First-principles data

Task: estimate the HSE06-D3(BJ)//r2SCAN+rVV10 result for the reaction O-Sn(NMe2)3* + H2O → O-Sn(NMe2)2(OH)* + HNMe2 (co-reactant's ligand exchange; following O-H* + Sn(NMe2)4 → O-Sn(NMe2)3* + HNMe2; the grafted Sn is bonded to two O of the surface) on hydroxylated monoclinic HfO2(-111), with 2.3 terminal OH and 2.3 bridging OH per nm² (1.31 nm² cell) (remark: r2SCAN+rVV10 missed its lab check on barriers; a higher saddle may lie on the way; the barrier may be largely the molecule's release from another site).
Answer: activation barrier (from the adsorbed state) 1.33 eV, transition-state energy (relative to the separated reactants) 0.06 eV and reverse barrier (from the adsorbed products) 0.86 eV

Q: What does HSE06-D3(BJ)//r2SCAN+rVV10 with a ωB97M-V cluster correction give for the reaction O-H* + WF6 → O-WF5* + HF (first ligand exchange) on 4H-SiC(0001) slab whose top Si atoms each carry one OH (0.98 nm² supercell) (remark: r2SCAN+rVV10 missed its lab check on barriers; a lower path may exist; on the hexagonally stacked one of this polytype's two terraces)?
A: The activation barrier (from the adsorbed state) is 0.94 eV, the transition-state energy (relative to the separated reactants) is 0.62 eV, the reverse barrier (from the adsorbed state) is 0.85 eV and the overall barrier (largest rise from any state to a later one, desorption included) is 0.94 eV.